Computed values

| crystal | symmetry | case | functional | remark | E_vac − E_VBM [eV] |
|---|---|---|---|---|---|
| Rb3LuF6 | C2/m | (010) surface, 9.9 Å film | r²SCAN | - | 6.73 |
| monoclinic GaInSe3(010) slab | No. 9 | 6.0 Å film | HISS | - | 6.84 |
| rhombohedral BiCuSr(11-20) slab | No. 160 | 9.1 Å film | GGA-PBEsol | - | 3.46 |
| Hf2PtSe4Te2 | - | sheet | HSE | doubtful | 5.19 |
| tetragonal SnMgNa2Se4(100) slab | No. 82 | 13.8 Å film | GGA-PBEsol | - | 5.77 |
| tetragonal Sr2RaF6(100) slab | No. 139 | 4.2 Å film | HSE12 | - | 8.63 |
| tetragonal InTl4Br5(110) slab | No. 87 | 22.0 Å film | SCAN+rVV10 | - | 5.28 |
| monoclinic Sn5SSe4(100) slab | No. 12 | 6.0 Å film | GGA-PBEsol | - | 4.77 |
| SiTe2 | P21/c | sheet, 1 layer | mTASK | - | 5.33 |
| trigonal Zn2TlCsSb2(11-20) slab | No. 164 | 6.8 Å film | HISS | - | 3.89 |
| tetragonal Ga2InAs2Sb(100) slab | No. 119 | 10.5 Å film | HSE12 | - | 5.12 |
| rhombohedral calcium zirconium oxide(10-11) slab | No. 148 | 9.2 Å film | LDA | - | 5.52 |
| tetragonal AgLaF4(101) slab | No. 123 | 6.6 Å film | SG4 | - | 6.16 |
| ZrSn2S2Se4 | C2/m | sheet, 1 layer | LDA | - | 6.07 |
| Ti2Fe3Sb2 | R3m | (11-20) surface, 10.4 Å film | GGA-PBEsol | - | 4.18 |
| lanthanum dititanate | - | thin (110)-oriented layer, about 12 Å thick (on the ordered crystal's own axes) | HISS | - | 7.68 |
| tetragonal SnPb4S5(110) slab | No. 87 | 13.1 Å film | GGA-PBEsol | - | 4.26 |
| monoclinic Sn2BaCs2S4(010) slab | No. 12 | 4.1 Å film | LDA | - | 4.14 |
| hexagonal In2TeSe | No. 186 | atomically thin sheet, 1 layer | LDA | doubtful | 5.77 |
| rhombohedral hafnium disulphide | No. 166 | atomically thin sheet, 2 layers | LDA | - | 6.36 |
| rhombohedral ZrSHBr | No. 160 | atomically thin sheet, 1 layer | HSE06+D3(BJ) | doubtful | 7.30 |
| monoclinic In3P2As(100) slab | No. 5 | 6.3 Å film | PBEsol+D3 | - | 5.10 |
| AuCsTe | - | thin (001)-oriented layer, about 14 Å thick, with Na for the outermost Cs | r²SCAN | - | 4.63 |
| monoclinic Sn2TeSe6 | No. 12 | atomically thin sheet, 2 layers | HSE06+D3 | - | 5.84 |
| monoclinic AlBiTe3(010) slab | No. 11 | 4.1 Å film | HSE | - | 5.93 |
| KZrF5 | Immm | (001) surface, 13.7 Å film | GGA-PBEsol | - | 9.33 |
| Ag2Se | Pnma | (010) surface, 4.8 Å film | GGA-PBEsol | - | 5.59 |
| BaMgGe | P213 | (110) surface, 15.3 Å film | LDA | - | 2.74 |
| tetragonal CuGdOSe(100) slab | No. 129 | 3.9 Å film | HISS | - | 4.89 |
| CsAgBr2 | - | (100) film, about 10 Å thick, with Cu for the outermost Ag | HSEsol | - | 5.83 |
| CaAgBi | P63mc | (10-10) surface, 4.2 Å film | GGA-PBEsol | - | 4.10 |
| InGa3N3As | Cm | (010) surface, 8.7 Å film | HISS | - | 5.64 |